compound & symmetry & theory & result \\
\hline
Y$_{6}$ZnTe$_{5}$ & C2/m & r²SCAN+rVV10 & wavelength of the dip in reflectivity 440 nm; R at the reflectance dip 23 % \\
BaRh12Si6 & R-3m & r2SCAN & bulk modulus K 164 GPa \\